Calculated properties

Within PBEsol, Cd substituting for Ga (next to 4 As) in Ga8P3As3Sb2 (Amm2) (1 in 16) is found to have a computed E_gap (HOMO-LUMO) of 0.000 eV. PtSn3S4Se4 (P3m1, No. 156) was studied in PBEsol, where its computed E_gap (HOMO-LUMO) equals 0.139 eV. Within HSE06, Sn substituting for Tl in Na2AgTlF6 (R3) (1 in 4) is found to have a computed E_gap (HOMO-LUMO) of 0.000 eV. A neutral F monovacancy (v_F) (site 2 of 2) in VAgF6 (P42/mcm, No. 132) (32-atom cell) was studied in HSE06, where its computed E_gap (HOMO-LUMO) equals 1.570 eV, its net spin magnetic moment per cell equals 1 μB and its maximum local spin moment equals 0.810 μB. A neutral Al vacancy (site 1 of 3) in Ga4Al3As6Sb (Cm) (56-atom cell) was studied in HSE06, where its computed E_gap (HOMO-LUMO) equals 0.000 eV. Substitutional As on the Sn site (As_Sn) in tin disulfide (SnS2) (I41/amd, No. 141) (1 in 8) was studied in HSE06, where its computed E_gap (HOMO-LUMO) equals 0.000 eV. A neutral P vacancy (site 3 of 5) in In2Al6P5As3 (P3m1) (48-atom cell) was studied in PBEsol (remark: doubtful: the moment doesn't fit the electron count, so bands are partly filled on this k-mesh), where its computed E_gap (HOMO-LUMO) equals 0.000 eV. A neutral Al-on-As antisite (Al_As) (site 1 of 2) in ordered In0.4Al0.6As0.8Sb0.2 (I-4m2, No. 119) (30-atom cell) was studied in PBEsol, where its computed E_gap (HOMO-LUMO) equals 0.000 eV. In2GaSb3 (P3m1) was studied in HSE06, where its computed E_gap (HOMO-LUMO) equals 0.061 eV. Substitutional Bi on the Te site (Bi_Te) (site 1 of 3) in a sheet of ordered PtS0.5Se0.75Te0.75 (1 in 6) was studied in r²SCAN+D3(BJ)-ATM, where its computed E_gap (HOMO-LUMO) equals 0.000 eV. Substitutional Te on the As site (Te_As) (site 3 of 4) in GaIn6As7 (P1, No. 1) (1 in 14) was studied in N12, where its computed E_gap (HOMO-LUMO) equals 0.000 eV. KH3Cu2P2O8F2 (C2/m, No. 12) was studied in HSE06, where its computed E_gap (HOMO-LUMO) equals 3.891 eV and its maximum local spin moment equals 0.805 μB. stannite-type ZnCu2GeTe4 was studied in PBEsol, where its computed E_gap (HOMO-LUMO) equals 0.000 eV. Within GW (G0W0@r²SCAN), substitutional Sb on the Se site (Sb_Se) (next to 5 Ba and 1 Ca) in ordered Ba0.75Ca0.25Se (Cmmm, No. 65) (1 in 16) is found to have a computed E_gap (HOMO-LUMO) of 1.036 eV. Within HSE06, Sn substituting for In (site 5 of 5) in In7GaTe8 (C2) (1 in 14) is found to have a computed E_gap (HOMO-LUMO) of 0.000 eV. Within HSE06, ordered NbAs0.5P0.5 (C2, No. 5) is found to have a computed E_gap (HOMO-LUMO) of 0.000 eV.